Simulation summary

La6SeS5 [C2/m, monoclinic] was studied in r2SCAN+rVV10, where its shear modulus equals 41.0 GPa, its Young's modulus E equals 106 GPa, its Poisson's ratio ν equals 0.29, its density equals 5.77 g/cc, its hydrostatic bulk modulus equals 85.1 GPa and its A^U equals 2.7.
SrCoNiAs2 [I-4m2, tetragonal] was studied in r²SCAN, where its shear modulus equals 40.8 GPa, its Young's modulus E equals 103 GPa, its Poisson's ratio ν equals 0.27, its density equals 6.45 g/cc, its hydrostatic bulk modulus equals 69.9 GPa and its A^U equals 1.2.
La2ScRh4Si3 [P-4m2] was studied in r²SCAN, where its shear modulus equals 50.1 GPa, its Young's modulus E equals 134 GPa, its Poisson's ratio ν equals 0.34, its density equals 7.42 g/cc, its hydrostatic bulk modulus equals 137 GPa and its A^U equals 0.19.
sanguite (KCuCl3) [P21/c, monoclinic] was studied in r2SCAN+rVV10, where its shear modulus equals 11.2 GPa, its Young's modulus E equals 28.6 GPa, its Poisson's ratio ν equals 0.28, its density equals 2.85 g/cc, its hydrostatic bulk modulus equals 19.9 GPa and its A^U equals 0.79. Measurements on it find a density of 2.86 g/cm³ (monoclinic).
Within r²SCAN, La2MgCu2 [P4/mbm, tetragonal] is found to have a shear modulus of 16.0 GPa, a Young's modulus E of 43.6 GPa, a Poisson's ratio ν of 0.36, a density of 5.78 g/cc, a hydrostatic bulk modulus of 51.8 GPa and an A^U of 0.72.
Ta2WRh [P4/mmm, tetragonal] was studied in r²SCAN, where its shear modulus equals 84.5 GPa, its Young's modulus E equals 228 GPa, its Poisson's ratio ν equals 0.35, its density equals 16.5 g/cc, its hydrostatic bulk modulus equals 255 GPa and its A^U equals 0.12.
Ti6CrSb2 [P-62m, hexagonal] was studied in r²SCAN, where its shear modulus equals 56.0 GPa, its Young's modulus E equals 143 GPa, its Poisson's ratio ν equals 0.28, its density equals 6.03 g/cc, its hydrostatic bulk modulus equals 106 GPa and its A^U equals 0.57.
Within r2SCAN+rVV10, BaIrGe [P4/nmm, tetragonal] is found to have a shear modulus of 22.7 GPa, a Young's modulus E of 55.6 GPa, a Poisson's ratio ν of 0.23, a density of 7.89 g/cc, a hydrostatic bulk modulus of 24.2 GPa and an A^U of 5.4.
Within r²SCAN, SrNiPdAl5 [Imm2, orthorhombic] is found to have a shear modulus of 53.6 GPa, a Young's modulus E of 132 GPa, a Poisson's ratio ν of 0.23, a density of 4.43 g/cc, a hydrostatic bulk modulus of 81.9 GPa and an A^U of 0.19.
Within r2SCAN+U, CoP2O7 [P-1] is found to have a shear modulus of 51.6 GPa, a Young's modulus E of 127 GPa, a Poisson's ratio ν of 0.24, a density of 3.41 g/cc, a hydrostatic bulk modulus of 74.4 GPa and an A^U of 1.8.
Within r²SCAN, Ti2Ni2Zn3 [R-3m, rhombohedral] is found to have a shear modulus of 44.9 GPa, a Young's modulus E of 121 GPa, a Poisson's ratio ν of 0.35, a density of 7.06 g/cc, a hydrostatic bulk modulus of 132 GPa and an A^U of 1.5.
3R-LiTiS2 [R-3m, rhombohedral] was studied in r²SCAN, where its shear modulus equals 46.1 GPa, its Young's modulus E equals 112 GPa, its Poisson's ratio ν equals 0.22, its density equals 3.04 g/cc, its hydrostatic bulk modulus equals 65.2 GPa and its A^U equals 0.39.